orthorhombic K2Rh3S4 [Fmmm, #69] | r2SCAN | Bader partial charge averaged over K sites: 0.83 e | Bader partial charge averaged over Rh sites: 0.30 e | Bader partial charge averaged over S sites: -0.64 e
hexagonal Y2AgAuS4 [P-6m2, #187] | r²SCAN+rVV10 | conduction-band effective mass: 0.68 m_0
ZrPd6Pt5 [Immm] | r2SCAN | Bader partial charge averaged over Zr sites: 1.88 e | Bader partial charge averaged over Pd sites: -0.06 e | Bader partial charge averaged over Pt sites: -0.30 e
cubic InSnF6 [Fm-3m, #225] | r2SCAN | computed SOC-corrected band gap: 0.00 eV
monoclinic BaGa2Si2O8 [C2/c, #15] | r2SCAN | elastic stiffness C44: 28.1 GPa | elastic stiffness C55: 38.3 GPa | elastic stiffness C66: 23.6 GPa | elastic stiffness C15: 12.6 GPa | elastic stiffness C25: -15.7 GPa | elastic stiffness C35: 1.1 GPa
orthorhombic Mn2Rh3Si [Cmmm, #65] | r2SCAN | average Bader volume of Mn: 10.3 Å³ | average Bader volume of Rh: 16.7 Å³ | average Bader volume of Si: 10.5 Å³
orthorhombic La2(HPO3)3 [Pnma, #62] | r2SCAN | modulus of elasticity in shear: 27.6 GPa | tensile modulus: 72.9 GPa | Poisson's ratio (μ): 0.32 | calculated density: 4.00 g/cm3 | K: 65.8 GPa | universal anisotropic index: 1.5
orthorhombic MoMn5Co6 [Immm, #71] | r2SCAN | average volume per atom: 12 Å^3/atom
orthorhombic Ti6TaIr5 [Cmmm, #65] | r2SCAN | computed SOC-corrected band gap: 0.00 eV
KTe2F9 [P-1] | r²SCAN+rVV10 shifted to the HSE06 gap | E_onset (direct absorption, α = 1/μm): 6.18 eV | computed blueshift of the absorption onset from the bandgap: 0.03 eV | E_onset (direct absorption, α = 10/μm): 6.20 eV | 589 nm absorption coefficient due to k-conserving transitions: 0.00 per μm | theoretical maximum power conversion efficiency of a 0.5 μm thick solar cell from direct absorption: 0.0 %
orthorhombic Sc6Pd5Cu [Immm, #71] | r2SCAN | average volume per atom: 18 Å^3/atom
CaLa2Sn2 [P4/mbm] | r2SCAN | dNN(Sn–Sn): 2.89 angstrom | closest Ca–Sn contact distance: 3.29 angstrom | closest La–Sn contact distance: 3.35 angstrom
monoclinic Co6Ga5 [C2/m, #12] | r2SCAN | D(EF): 0.31 per eV per atom
orthorhombic TlSrVO4 [P212121, #19] | r2SCAN | n(Tl 6s) per atom summed over filled states: 1.8 | barycentre of the filled part of the Tl 6s band referenced to the valence band edge Ev: -2.81 eV | n(Tl 6p) per atom summed over filled states: 0.6 | barycentre of the filled part of the Tl 6p band referenced to the valence band edge Ev: -2.73 eV | n(V 3d) per atom summed over filled states: 3.0 | barycentre of the filled part of the V 3d band referenced to the valence band edge Ev: -3.29 eV
monoclinic Ca3Ga2Al4 [C2/m, #12] | r2SCAN | closest Ga–Al contact distance: 2.56 angstrom | closest Ca–Al contact distance: 3.11 angstrom
orthorhombic CeAl2CmO6 [Imm2, #44] | r²SCAN+U | unsigned on-site spin magnetic moment (Ce, w/ SOC): 0.93 μ_B | magnitude of the Cm spin magnetic moment with spin-orbit coupling: 6.28 μ_B | total spin magnetic moment with spin-orbit coupling: 5.84 μB per formula unit
PbFCl-type CaHCl [P4/nmm, #129] | r2SCAN | modulus of elasticity in shear: 27.5 GPa | tensile modulus: 68.4 GPa | Poisson's ratio (μ): 0.24 | calculated density: 2.54 g/cm3 | K: 41.2 GPa | universal anisotropic index: 1.8; vs lab value: density = 2.45 g/cm³ (PbClF type, 298 K)
monoclinic Au3InGaSb [P21/m, #11] | r2SCAN | volume-normalised absorption cross-section of a small spherical particle in water over 400–700 nm: 10 μm²/μm³ | volume-normalised absorption cross-section of a small spherical particle in water over 700–1350 nm: 2.1 μm²/μm³
TaAuAl2 [P4/mmm] | r2SCAN (remark: metallic, and in good metals electrons carry most of the heat) | Pugh's ratio B/G: 2.16 | vl: 4.85 km s⁻¹ | transverse acoustic velocity: 2.60 km s⁻¹ | Debye-averaged speed of sound: 2.90 km s⁻¹ | Debye characteristic temperature: 343 K | minimum lattice thermal conductivity κ_min: 0.88 W/mK
monoclinic ZrBr4 [P2/c, #13] | r²SCAN+rVV10 | closest Zr–Br contact distance: 2.48 angstrom
YScAg4 [P4/mmm] | r2SCAN | volume-normalised absorption cross-section of a small spherical particle in water over 400–700 nm: 21 μm²/μm³ | volume-normalised absorption cross-section of a small spherical particle in water over 700–1350 nm: 6.9 μm²/μm³
cubic TiCrRhGa [F-43m, #216] | r2SCAN | reflectance at 450 nm: 50 % | reflectance at 550 nm: 51 % | reflectance at 633 nm: 54 % | reflectance at 650 nm: 54 %
TbY3V4O16 [C222] | HSE06 (remark: 4f levels left out) | computed energy gap: 4.5 eV
trigonal Y3GaAl2 [P-3m1, #164] | r2SCAN | average Bader volume of Y: 17.6 Å³ | average Bader volume of Ga: 28.5 Å³ | average Bader volume of Al: 28.7 Å³
monoclinic Ag2Te3Se4 [C2/c, #15] | r²SCAN+rVV10 | average Bader volume of Ag: 21.4 Å³ | average Bader volume of Te: 30.9 Å³ | average Bader volume of Se: 28.5 Å³
LaNiRhB2C [I-4m2] | r2SCAN | perceptual lightness L*: 76 | color coordinate a*: 0.00 | color parameter b*: -2 | colour coordinate C* (CIELAB): 2
orthorhombic KZnNpS3 [Cmcm, #63] | r²SCAN+rVV10 | closest Zn–S contact distance: 2.29 angstrom | closest Np–S contact distance: 2.80 angstrom | closest K–S contact distance: 3.21 angstrom
triclinic K2FeAlB2P4O16(OH)2 [P1, #1] | r²SCAN+U | average volume per atom: 11 Å^3/atom
cubic MnCoRhGe [F-43m, #216] | r2SCAN | D(EF): 0.27 per eV per atom
tetragonal Hf2RhAg3 [P4mm, #99] | r2SCAN | average volume per atom: 18 Å^3/atom
orthorhombic Cs5OCl2F [Cmc21, #36] | r²SCAN+rVV10 shifted to the HSE06 gap | static index of refraction (electronic only): 1.68 | high-frequency relative permittivity: 2.81 | real refractive index (589 nm): 1.71 | long-wavelength birefringence: 0.020 | Δn(589 nm): 0.027 | Abbe number (νd): 23
monoclinic K2ReS4 [P21/m, #11] | r²SCAN+rVV10 | maximum ρλ over the transport axes: 187 ×10⁻¹⁶ Ω m² | spin polarization P of the electric current: 100 %